DFT results

rev-vdW-DF2 gives C10H8I2N2Pt in C2/c (at 4 GPa) (remark: doubtful) a mean electron mass of 2.44 m_e.
MACE-MPA-0 (machine-learned potential) gives tetragonal Li4Cu5 in I4/mmm (remark: without LO-TO splitting) a top optical phonon of 447 cm-1.
PET-MAD-S 1.6 (machine-learned potential) predicts that trigonal NiTl2F6 in P-3m1 has an elastic constant C44 of 8.66 GPa, a Poisson's ratio (Hill average) of 0.338, a longitudinal speed of sound in a polycrystal of 2.433 km/s, a transverse speed of sound in a polycrystal of 1.203 km/s and an elastic Debye temperature of 163.4 K.
r2SCAN predicts that monoclinic VNi2Si in P2_1/m has a volume of 11.4 Å³/atom.